{"formula": "(110)-oriented tetragonal Co2PdAl3 surface", "sg": "P4/mmm, tetragonal", "case": "slab thickness = 5.9 Å", "xc": "HSE12s", "remark": "doubtful: it includes the strain energy of another functional's geometry", "γ_surf [J/m²]": 0.60}
{"formula": "(10-10)-oriented rhombohedral SrPd2Al surface", "sg": "R-3m, rhombohedral", "case": "slab thickness = 10.0 Å", "xc": "optPBE-vdW", "remark": "doubtful: it includes the strain energy of another functional's geometry", "γ_surf [J/m²]": 1.17}
{"formula": "Pb5S3Te2", "sg": "R-3m", "case": "(010) surface, 6.5 Å film", "xc": "DFT (PBEsol)", "γ_surf [J/m²]": 0.55}
{"formula": "Fr2TlRhF6", "sg": "Fm-3m", "case": "(110) surface, 6.5 Å film", "xc": "r2SCAN+SOC", "γ_surf [J/m²]": 0.25}
{"formula": "(001)-oriented orthorhombic NbVMo3 surface", "sg": "Cmcm, orthorhombic", "case": "slab thickness = 6.6 Å", "xc": "hybrid DFT (HSE06)", "remark": "doubtful: it includes the strain energy of another functional's geometry", "γ_surf [J/m²]": 3.13}
{"formula": "(010)-oriented orthorhombic ordered InP0.4Sb0.6 surface", "sg": "Immm, orthorhombic", "case": "slab thickness = 11.5 Å", "xc": "BEEF-vdW", "remark": "doubtful: it includes the strain energy of another functional's geometry", "γ_surf [J/m²]": 0.21}
{"formula": "(001)-oriented monoclinic Au2Ag3 surface", "sg": "C2/m, monoclinic", "case": "slab thickness = 4.5 Å", "xc": "hybrid DFT (HSE06)", "remark": "doubtful: it includes the strain energy of another functional's geometry", "γ_surf [J/m²]": 0.96}
{"formula": "(100)-oriented orthorhombic Sr2CdAs2 surface", "sg": "Cmc21, orthorhombic", "case": "slab thickness = 6.6 Å", "xc": "SevenNet-l3i5 (machine-learned potential)", "γ_surf [J/m²]": 0.72}
{"formula": "(11-20)-oriented rhombohedral Cd4HgS4Se surface", "sg": "R3m, rhombohedral", "case": "slab thickness = 4.2 Å", "xc": "DFT (r2SCAN)", "γ_surf [J/m²]": 0.33}
{"formula": "(010)-oriented monoclinic Ga4AlAsSb4 surface", "sg": "Cm, monoclinic", "case": "slab thickness = 6.4 Å", "xc": "DFT (r2SCAN)", "γ_surf [J/m²]": 0.61}
{"formula": "(010)-oriented orthorhombic Ru2AgCu3 surface", "sg": "Amm2, orthorhombic", "case": "slab thickness = 5.0 Å", "xc": "DFT (r2SCAN)", "γ_surf [J/m²]": 1.51}
{"formula": "MnFe3Co2", "sg": "Cmmm", "case": "(010) surface, 17.9 Å film", "xc": "DFT-LDA", "remark": "doubtful: it includes the strain energy of another functional's geometry", "γ_surf [J/m²]": 3.28}
{"formula": "(101)-oriented tetragonal Pt4AgCu5 surface", "sg": "P4/mmm, tetragonal", "case": "slab thickness = 10.8 Å", "xc": "DFT (r2SCAN)", "γ_surf [J/m²]": 1.82}
{"formula": "(100)-oriented tetragonal AgAl3 surface", "sg": "P4/nmm, tetragonal", "case": "slab thickness = 7.2 Å", "xc": "DFT (r2SCAN)", "γ_surf [J/m²]": 1.01}
{"formula": "L12 MnPd3", "sg": "Pm-3m", "case": "(111) surface, 4.4 Å film", "xc": "DFT (r2SCAN)", "remark": "doubtful: it includes the strain energy of another functional's geometry", "γ_surf [J/m²]": 1.48}
{"formula": "rutile-type PdF2", "sg": "P42/mnm", "case": "(001) surface, 8.7 Å film", "xc": "DFT (r2SCAN)", "γ_surf [J/m²]": 0.65}
{"formula": "CsAuS", "sg": "Cmcm", "case": "(100) surface, 10.4 Å film", "xc": "DFT (PBEsol)", "γ_surf [J/m²]": 0.17}
{"formula": "(100)-oriented tetragonal Sc2Pd2Sn surface", "sg": "P4/mbm, tetragonal", "case": "slab thickness = 11.2 Å", "xc": "hybrid DFT (HSE06)", "remark": "doubtful: it includes the strain energy of another functional's geometry", "γ_surf [J/m²]": 1.42}
{"formula": "(010)-oriented monoclinic CaYO4 surface", "sg": "Cm, monoclinic", "case": "slab thickness = 5.6 Å", "xc": "DFT (PBEsol)", "γ_surf [J/m²]": 0.99}
{"formula": "(001)-oriented monoclinic Sr2SiF8 surface", "sg": "C2/m, monoclinic", "case": "slab thickness = 13.1 Å", "xc": "DFT (PBEsol)", "γ_surf [J/m²]": 0.51}
{"formula": "In4AlP4As", "sg": "I-4m2", "case": "(100) surface, 8.3 Å film", "xc": "hybrid DFT (HSE06)", "remark": "doubtful: it includes the strain energy of another functional's geometry", "γ_surf [J/m²]": 0.68}
{"formula": "(11-20)-oriented trigonal Ga4NP2As surface", "sg": "P3m1, trigonal", "case": "slab thickness = 5.6 Å", "xc": "DFT (PBEsol)", "remark": "doubtful: the reference from which the result counts may be unsound", "γ_surf [J/m²]": 0.59}
{"formula": "(11-20)-oriented rhombohedral In2Ga3PSb4 surface", "sg": "R3m, rhombohedral", "case": "slab thickness = 4.3 Å", "xc": "PET-OMat-S (machine-learned potential)", "γ_surf [J/m²]": 0.28}
{"formula": "(110)-oriented tetragonal Zr4VN4 surface", "sg": "I4/m, tetragonal", "case": "slab thickness = 9.8 Å", "xc": "DFT (PBEsol)", "γ_surf [J/m²]": 2.84}
{"formula": "(110)-oriented tetragonal TiAu2Cu surface", "sg": "P4/mmm, tetragonal", "case": "slab thickness = 8.4 Å", "xc": "PET-OMat-S (machine-learned potential)", "γ_surf [J/m²]": 1.27}
{"formula": "(100)-oriented tetragonal Cs2PdH4 surface", "sg": "P42/mnm, tetragonal", "case": "slab thickness = 9.2 Å", "xc": "DFT (PBEsol)", "γ_surf [J/m²]": 0.18}
{"formula": "(10-10)-oriented trigonal TaMo5 surface", "sg": "P-3m1, trigonal", "case": "slab thickness = 11.6 Å", "xc": "DFT (PBEsol)", "γ_surf [J/m²]": 3.34}
{"formula": "SrAuP", "sg": "P-6m2", "case": "(11-20) surface, 8.5 Å film", "xc": "MS1", "remark": "doubtful: it includes the strain energy of another functional's geometry", "γ_surf [J/m²]": 0.77}
{"formula": "(100)-oriented tetragonal NdScGe surface", "sg": "I4/mmm, tetragonal", "case": "slab thickness = 6.4 Å", "xc": "SevenNet-0 (machine-learned potential)", "γ_surf [J/m²]": 0.99}
{"formula": "cubic WO2 (tungsten(IV) oxide)", "sg": "Fm-3m, cubic", "case": "(110) face, slab thickness = 8.6 Å", "xc": "DFT (r2SCAN)", "γ_surf [J/m²]": 1.31}
{"formula": "(100)-oriented orthorhombic CdZn4SeTe4 surface", "sg": "Imm2, orthorhombic", "case": "slab thickness = 6.4 Å", "xc": "hybrid DFT (HSE06)", "γ_surf [J/m²]": 0.30}
{"formula": "(101)-oriented tetragonal CuAl2Se4 surface", "sg": "I-42m, tetragonal", "case": "slab thickness = 14.3 Å", "xc": "DFT (r2SCAN)", "γ_surf [J/m²]": 0.63}